Computed values

With LDA, we obtain for YMoGe (P4/nmm) an E_f of -0.57 eV atom⁻¹.
Calculations on Se (R-3) with PBEsol+D3 yield a calculated energy gap of 1.11 eV. As measured, it has a band gap of 1.9 eV (rhombohedral (Se6 rings)).
With HSE06, we obtain for Tl2CdZnF6 (P4/mmm) (+1.2% biaxial strain in the (001) plane) a calculated energy gap of 5.08 eV.
Calculations on ZrGe2 (P6222) with PBEsol yield a density of states N(E) averaged over approximately E_F ± 0.2 eV of 0.420 states/eV per atom.
With PBEsol, we obtain for In3AsS3 (Cm) a lowest optical phonon frequency at Γ (imaginary shown as negative) of 27.34 cm⁻¹.
Calculations on CuRhPt4Al6 (I4/mmm) with r²SCAN (remark: without LO-TO splitting) yield a highest phonon wavenumber at q = 0 (without LO–TO splitting) of 346 cm⁻¹.
Calculations on PbMn2I6 (C2/m) with rVV10 yield a cell volume per atom of 37.1 Å³/atom.
Calculations on Sc2O2Te (P-3m1) with LDA yield an E_f of -3.00 eV atom⁻¹.
Calculations on Ba2SrCl6 (P-62m) (strained +4.5% in shear between [1-100] and [0001]) with HSE06 yield a calculated energy gap of 5.56 eV.
Calculations on BaIrRhO6 (P312) (-1% [0001] uniaxial strain) with HSE06 (remark: doubtful) yield a calculated energy gap of 0.46 eV.
Calculations on Na2TiCrTe4 (P2/m) with PBEsol (remark: without LO-TO splitting) yield a highest phonon wavenumber at q = 0 (without LO–TO splitting) of 238 cm⁻¹.
With LDA, we obtain for Ge3Se2Te (C2/c) a cell volume per atom of 23.0 Å³/atom.
Calculations on Ni2CuAl5 (Pm) with BEEF-vdW yield a density of states N(E) averaged over approximately E_F ± 0.2 eV of 0.368 states/eV per atom.
Calculations on InSn2Te3 (P-3m1) with PBEsol yield an E_f of -0.28 eV atom⁻¹.
With HSE06, we obtain for Ag2GeSe2Te (Cmc21) a calculated energy gap of 0.92 eV.
Calculations on orthorhombic SrZrO3 (Pnma) with evGW0@r2SCAN yield a calculated E_g^dir of 5.716 eV.